crystal  space group  method  mean atomic volume [Å³/atom]
sodium lithium iron fluoride (Na<sub>2</sub>LiFeF<sub>6</sub>)  P2<sub>1</sub>/c  PBE+U  11.8
Li<sub>2</sub>TaSbO<sub>6</sub>  C2/m  DFT (LDA)  11.4